Simulation summary

transition state of the gas-phase reaction MoOCl4 + Si(OH)(OSiH3)3 → MoO(OSi(OSiH3)3)Cl3 + HCl, singlet path; second reactant: a molecular model of a lone silanol; surface modeled: silica; ωB97X-D3(BJ); magnitude of the imaginary frequency 887 cm-1; total Hirshfeld charge on the first reactant's atoms 0.07 e
transition state of the gas-phase ligand exchange Pt(MeCp)(CH3)3 + AlCl3 → Pt(MeCp)(CH3)2Cl + Al(CH3)Cl2, singlet path; ωB97X-D3(BJ); magnitude of the imaginary frequency 114 cm-1; total Hirshfeld charge on the first reactant's atoms 0.49 e
transition state of the gas-phase oxidative addition Mo(CH2CHCH2)Cp(CO) + H2O → MoH(CH2CHCH2)Cp(OH)(CO), singlet path; ωB97X-D3(BJ); magnitude of the imaginary frequency 1293 cm-1; C-H distance (additional bond between the two reactants) 1.64 Å; C-H Mayer bond order (additional bond between the two reactants) 0.23; total Hirshfeld charge on the first reactant's atoms 0.15 e
saddle point for the gas-phase CoCl2 + H → CoCl + HCl abstraction reaction, triplet path; ωB97X-D3(BJ); magnitude of the imaginary frequency 490 cm-1; Co-H distance (additional bond between the two reactants) 1.52 Å; Co-H Mayer bond order (additional bond between the two reactants) 0.63; total Hirshfeld charge on the first reactant's atoms -0.08 e; net spin population on the first reactant's atoms 2.10
transition state for the insertion reaction Ta(CH3)3Cl2 + SiH2 → Ta(SiH2CH3)(CH3)2Cl2 in the gas phase, singlet path; ωB97X-D3(BJ); magnitude of the imaginary frequency 81 cm-1; total Hirshfeld charge on the first reactant's atoms 0.09 e
transition state (TS) of HfCl4(g) + HOSiH2OSiH2OH(g) → Hf(OSiH2OSiH2OH)Cl3(g) + HCl(g), singlet path; path: direct proton transfer from the second OH; second reactant: a molecular model of a pair of neighbouring silanols; surface modeled: silica; ωB97X-D3(BJ); magnitude of the imaginary frequency 384 cm-1; Hf-O distance (additional bond between the two reactants) 2.06 Å; Hf-O Mayer bond order (additional bond between the two reactants) 0.71; total Hirshfeld charge on the first reactant's atoms -0.09 e
the transition state of the gas-phase ligand exchange Nb(CH3)3Cl2 + AlH3 → NbH(CH3)2Cl2 + AlH2(CH3), singlet path; ωB97X-D3(BJ); magnitude of the imaginary frequency 142 cm-1; Nb-Al distance (additional bond between the two reactants) 2.91 Å; Nb-Al Mayer bond order (additional bond between the two reactants) 0.31; Cl-Al distance (additional bond between the two reactants) 2.23 Å; Cl-Al Mayer bond order (additional bond between the two reactants) 0.71; total Hirshfeld charge on the first reactant's atoms 0.12 e
transition state of the gas-phase reaction H2O + Si(OH)3(Si(OH)3) → SiH(OH)3 + Si(OH)4, singlet path; second reactant: a molecular model of an oxygen vacancy, which is an Si-Si bond; surface modeled: silica; ωB97X-D3(BJ); magnitude of the imaginary frequency 305 cm-1; total Hirshfeld charge on the first reactant's atoms 0.25 e
transition state of the gas-phase reaction Hf(CH3)2Cp2 + cyclo[CH2SiH2CH2SiH2] → Hf(CH2SiH2CH2SiH2(cyclo[CHCHCHCHCH]))(CH3)2Cp, singlet path; second reactant: a molecular model of a carbosilane ring of two Si; surface modeled: a low-k organosilicate; ωB97X-D3(BJ) (remark: another of the model's groups binds in the highest saddle, which may lie too low); magnitude of the imaginary frequency 149 cm-1; Hf-Si distance (additional bond between the two reactants) 2.91 Å; Hf-Si Mayer bond order (additional bond between the two reactants) 0.30; Hf-H distance (additional bond between the two reactants) 2.14 Å; Hf-H Mayer bond order (additional bond between the two reactants) 0.21; C-Si distance (additional bond between the two reactants) 2.45 Å
transition state of the gas-phase protolysis Ni(CH2CHCH2)Cp + HI → NiCpI + CH3CHCH2, singlet path; ωB97X-D3(BJ); magnitude of the imaginary frequency 923 cm-1; Ni-H distance (additional bond between the two reactants) 1.85 Å; Ni-H Mayer bond order (additional bond between the two reactants) 0.17; total Hirshfeld charge on the first reactant's atoms 0.40 e
transition state of the gas-phase silylation Ru(EtCp)(dmpd) + SiH4 → Ru(SiH3)(dmpd) + EtCpH, singlet path; EtCpH: 1-ethylcyclopentadiene, dmpd: 2,4-dimethylpentadienyl; ωB97X-D3(BJ); magnitude of the imaginary frequency 722 cm-1; Ru-H distance (additional bond between the two reactants) 1.64 Å; Ru-H Mayer bond order (additional bond between the two reactants) 0.52; total Hirshfeld charge on the first reactant's atoms 0.19 e
TS for the homogeneous vapor-phase exchange of ligands that converts Al(CH3)2Cl and Si2H6 into AlH(CH3)Cl and CH3SiH2SiH3, singlet path; ωB97X-D3(BJ); magnitude of the imaginary frequency 351 cm-1; Al-Si distance (additional bond between the two reactants) 2.60 Å; Al-Si Mayer bond order (additional bond between the two reactants) 0.29; total Hirshfeld charge on the first reactant's atoms 0.03 e
TS for the homogeneous vapor-phase exchange of ligands that converts GeCl4 and AlH3 into GeHCl3 and AlH2Cl, singlet path; ωB97X-D3(BJ); magnitude of the imaginary frequency 137 cm-1; total Hirshfeld charge on the first reactant's atoms 0.15 e
the transition state of the gas-phase reaction Hf(CH3O)(MeCp)2(CH3) + B(OH)(OSiH3)2 → Hf(OB(OSiH3)2)(MeCp)2(CH3) + CH3OH, singlet path; second reactant: a molecular model of boron's hydroxyl; surface modeled: silica; ωB97X-D3(BJ); magnitude of the imaginary frequency 321 cm-1; total Hirshfeld charge on the first reactant's atoms 0.11 e
the transition state of the gas-phase silylation MoH2Cp2 + Si2H6 → MoH(SiH3)Cp2 + SiH4, singlet path; ωB97X-D3(BJ); magnitude of the imaginary frequency 369 cm-1; H-Si distance (additional bond between the two reactants) 1.71 Å; H-Si Mayer bond order (additional bond between the two reactants) 0.24; total Hirshfeld charge on the first reactant's atoms 0.46 e
transition state for the protolysis reaction IrF6 + (CH3)3CNH2 → Ir((CH3)3CNH)F5 + HF in the gas phase, doublet path; ωB97X-D3(BJ); magnitude of the imaginary frequency 667 cm-1; total Hirshfeld charge on the first reactant's atoms -0.35 e; net spin population on the first reactant's atoms 1.11